Calculations on MoTa (space group Pm-3m) with GGA-PBEsol yield a density of states N(E) averaged over approximately E_F ± 0.2 eV of 0.583 states/eV per atom, an average v_F of 8.113 10⁵ m/s, a Hill shear modulus of 90.65 GPa, a polycrystalline Young's modulus (Hill) of 242.5 GPa, an elastic stiffness c11 of 414.2 GPa and an elastic stiffness c12 of 166.0 GPa.

Calculations on GeSnW (space group C2/m) with r²SCAN yield a density of states N(E) averaged over approximately E_F ± 0.2 eV of 0.254 states/eV per atom.